DFT results

When F on O's site in amorphous InGaZnO4 of low density (5.53 g/cm³) (at an O site originally bonded to Zn at 2.07 Å, In at 2.09 Å, In at 2.15 Å, Zn at 2.17 Å) is calculated with DD-PBE0 (remark: a learned potential made the glass; not checked against measurements; one site in one model; includes a lasting rearrangement of the glass), the (1−/1+) CTL below the CBM is -0.14 eV.